First-principles data

derived from the RPA on the volume (on r2SCAN's orbitals) gives Pt$_3$Th (space group P6$_3$/mmc) a RPA partial density of Th of 5.16 g/cm³.
derived from the RPA on the volume (on r2SCAN's orbitals) gives B$_2$C$_3$Th$_2$ (space group Pnnm) a RPA partial density of Th of 8.12 g/cm³.
derived from the RPA on the volume (on r2SCAN's orbitals) predicts that N$_2$Sn$_2$Th$_3$ (space group C2/m) has a RPA partial density of Th of 6.73 g/cm³.
derived from the RPA on the volume (on r2SCAN's orbitals) predicts that PS$_3$Th$_4$ (space group Pm-3m) has a RPA partial density of Th of 8.26 g/cm³.
derived from the RPA on the volume (on r2SCAN's orbitals) predicts that Th3Pd2Ge4 (space group C2/m) has a RPA partial density of Th of 5.97 g/cm³.
derived from the RPA on the volume (on r2SCAN's orbitals) predicts that Th3Bi2N2 (space group C2/m) has a RPA partial density of Th of 6.55 g/cm³.
derived from the RPA on the volume (on r2SCAN's orbitals) predicts that AlC$_3$Th$_3$ (space group P4/mmm) has a RPA partial density of Th of 8.71 g/cm³.
derived from the RPA on the volume (on r2SCAN's orbitals) gives NaCl-type thorium mononitride a RPA partial density of Th of 11.23 g/cm³.
derived from the RPA on the volume (on r2SCAN's orbitals) predicts that Ge$_3$NiTh (space group P2/m) has a RPA partial density of Th of 4.13 g/cm³.
derived from the RPA on the volume (on r2SCAN's orbitals) gives B$_2$C$_3$Ni$_2$Th$_3$ (space group I4/mmm) a RPA partial density of Th of 8.01 g/cm³.
derived from the RPA on the volume (on r2SCAN's orbitals) gives GaSe$_4$Th$_5$ (space group I4/m) a RPA partial density of Th of 7.31 g/cm³.
derived from the RPA on the volume (on r2SCAN's orbitals) gives AlC$_2$Th$_2$ (space group I4/mmm) a RPA partial density of Th of 8.26 g/cm³.
derived from the RPA on the volume (on r2SCAN's orbitals) predicts that Th$_3$N$_4$ (thorium(IV) nitride) (space group R-3m) has a RPA partial density of Th of 9.73 g/cm³.
derived from the RPA on the volume (on r2SCAN's orbitals) predicts that LaTh3N4 (space group Cmmm) has a RPA partial density of Th of 8.28 g/cm³.